DFT results

When RbIBr (C2/m) is calculated with DFT (PBEsol), the εs is 8.6.
When In2 N6 Sc3 Y1 (P3m1, no. 156) is calculated with DFT (PBEsol) (remark: doubtful), the εs is 50.1.
We ran DFT (r2SCAN) on Be2HgZnS4 (R3m) and found that its εs is 11.4.
We ran DFT (r2SCAN) on Hf1 La1 Nb1 O6 (P3̄1c, no. 163) (+1% biaxial strain parallel to (0001)) and found that its εs is 31.2.
When C1 N2 Zn1 (I4̄2d, no. 122) is calculated with DFT (r2SCAN), the εs is 6.7.
We ran DFT (r2SCAN) on ordered Mg₀.₂₅Cd₀.₇₅S (R3m, no. 160) and found that its εs is 8.2.
When F1 In1 Mo1 O4 (C2/m, no. 12) (under uniaxial strain of -1.5% in the [001] direction) is calculated with DFT (r2SCAN), the εs is 6.0.
We ran DFT (PBEsol) on K2CdThS4 (P2/m) and found that its εs is 14.7.
We ran DFT (r2SCAN) on Al1 Mg2 Na1 S4 (I4̄2m, no. 121) (-1.2% biaxial strain parallel to (100)) and found that its εs is 6.3.
When Ga1 In1 N6 Sc4 (P3m1, no. 156) is calculated with DFT (PBEsol) (remark: doubtful), the εs is 50.7.
We ran DFT (PBEsol) on Cl1 Cs1 K2 O1 (P4/mbm, no. 127) (remark: doubtful) and found that its εs is 17.7.
When C1 Rb1 (P6̄2m, no. 189) is calculated with DFT (PBEsol), the εs is 8.9.
We ran DFT (PBEsol) on Ga2 Mg1 S2 Te2 (C2, no. 5) and found that its εs is 10.8.
We ran DFT (PBEsol) on Ir1 K1 S2 (P3̄m1, no. 164) and found that its εs is 10.6.
When F6 In1 Na1 Rb2 (I4/m, no. 87) (+2.4% biaxial strain parallel to (110)) is calculated with DFT (r2SCAN) (remark: doubtful), the εs is 8.6.
When K2Li2SnTe4 (Fmm2) is calculated with DFT (r2SCAN), the εs is 9.6.